DFT results

With PET-MAD-S 1.6+D3(BJ) (machine-learned potential), we obtain for InSiS₃ (P3̄1m) (under biaxial strain of -1% in the (0001) plane) (remark: without LO-TO splitting) a maximum zone-center phonon frequency (no LO-TO splitting) of 608 1/cm.
With HSE, we obtain for CsLaSSe (R3m) a theoretical VBM–CBM gap of 3.08 eV.
With rVV10, we obtain for CdSnS₃ (R3̄) a volume of 23.2 Å³ per atom.
With HSE, we obtain for MnP-type nickel germanide a theoretical VBM–CBM gap of 0.00 eV.
Calculations on NiSnF6 (R-3) (-2% uniaxial strain along [0001]) with HSE yield a largest atomic spin magnetic moment of 1.817 μ_B, an elastic strain energy of 0.992 meV atom⁻¹ and an axial stress under uniaxial loading (tensile positive) of -1.115 GPa.
With GGA-PBEsol, we obtain for Li₂InAlSe₃S (P1) (remark: doubtful) a hole effective mass (harmonic mean over directions) of 0.604 m_e.
Calculations on Ag₃Al₅ (P2/m) with MS-PBEl yield a volume of 16.6 Å³ per atom.
With PBEsol+DMFT, we obtain for RhSb (P6₃/mmc) a highest long-lived on-site d-electron moment in the paramagnetic (PM) phase of 0.063 μ_B, a largest instantaneous d-shell moment m_inst of 1.137 μ_B and a mass enhancement factor of 1.071.
Calculations on CaZnAsF (P4/nmm) with PBEsol+D3(BJ) (remark: doubtful) yield a hole effective mass (harmonic mean over directions) of 0.333 m_e.
Calculations on Rb2SnH6 (Fm-3m) with GGA-PBEsol yield a hole effective mass (harmonic mean over directions) of 0.906 m_e, a Voigt–Reuss–Hill shear modulus of 7.96 GPa, a Young's modulus (Voigt–Reuss–Hill average) of 20.26 GPa, a stiffness matrix element C11 of 24.20 GPa and a stiffness matrix element C12 of 10.23 GPa.
Calculations on Mg3AuAg2 (P4/mmm) with AM05 yield a formation enthalpy of -0.35 eV per atom.
Calculations on Ta₂VN₃ (Cm) with r²SCAN yield a formation enthalpy of -1.32 eV per atom.
Calculations on LuSeF (P4/nmm) (at the lattice parameters of LaSeF) with SCAN0 yield a theoretical min. direct gap of 3.471 eV.
With r2SCAN+D3(BJ)-ATM, we obtain for rubidium hexafluorotantalate (RbTaF₆) (Fm3̄m) (-1% uniaxial strain parallel to [001]) a volume of 25.7 Å³ per atom.
Calculations on chalcopyrite ZnSiSb₂ with PET-MAD-S 1.6 (machine-learned potential) yield a formation enthalpy of -0.03 eV per atom.
Calculations on InAlAsSb (Pmm2) with r2SCAN0 yield a theoretical VBM–CBM gap of 1.65 eV.